Calculated properties

Formula & Space group & Case & measured & Theory & Energy required to separate the solid into free neutral atoms [eV/atom] \\
\hline
Sr2(VO)3(SeO3)5 & Pnma & - & - & r²SCAN & 4.75 \\
1:2 ordered perovskite Ba₃MgTa₂O₉ & - & - & - & r²SCAN & 6.60 \\
CoPS₃ & C2/m, No. 12 & - & - & r²SCAN & 3.76 \\
Mn₂O₃ & Pbca, No. 61 & - & cohesive energy 4.686 eV per atom (rhombic, 0 K) & r²SCAN & 5.07 \\
klockmannite CuSe & P6₃/mmc, No. 194 & - & cohesive energy 603 kJ/mol (heats of formation) & r²SCAN & 3.39 \\
MgO & - & - & cohesive energy 5.39 eV per atom & r2SCAN+rVV10 & 5.36 \\
cubic Laves phase GdFe₂ & - & - & - & r2SCAN+rVV10 & 4.72 \\
cubic CdF₂ & - & on the r2SCAN structure & cohesive energy 3.32 eV per atom (heats of formation) & diffusion Monte Carlo & 3.39 \\
Ba₂BiInSe₅ & Cmc2₁, No. 36 & - & - & r²SCAN & 3.82 \\
B2 YMg & Pm3̄m, No. 221 & - & - & r2SCAN+rVV10 & 3.19 \\
iridarsenite (IrAs₂) & - & - & - & r²SCAN & 4.83 \\
CsGdHgSe3 & Cmcm & - & - & r2SCAN+rVV10 & 3.77 \\
reedmergnerite (NaSi₃BO₈) & - & - & - & r²SCAN & 6.25 \\
Cr₇C₃ & Pnma, No. 62 & - & Cr7C3 (trigonal, P31c): cohesive energy 5.35 eV per atom (atomization energy from thermochemical data at 298 K) & r²SCAN & 4.64 \\
HfRh & Pm-3m & - & - & r²SCAN & 6.78 \\
Ba3Zr2S7 & P42/mnm & - & - & r²SCAN & 5.37 \\
tetragonal TlInSe₂ & I4/mcm, No. 140 & - & - & r²SCAN & 3.06 \\
AlSb & F-43m & on the r2SCAN+rVV10 structure & cohesive energy 3.52 eV per atom & AFQMC & 3.49 \\
Rh₂O₃ & R3̄c, No. 167 & on the r2SCAN structure & - & RPA & 4.54 \\
cotunnite-type CaH2 & Pnma & - & cohesive energy 2.75 eV per atom & r²SCAN & 2.92 \\
cotunnite-type SnCl₂ & - & on the r2SCAN+rVV10 structure & cohesive energy 870.6 kJ/mol (standard enthalpy of atomisation at 298 K) & diffusion Monte Carlo & 3.11 \\
Nb4AlC3 & P63/mmc & - & - & r²SCAN & 7.17 \\
IrSi3 & P63mc & - & - & r²SCAN & 5.18 \\
YGa₂ & P6/mmm, No. 191 & - & - & r²SCAN & 4.04 \\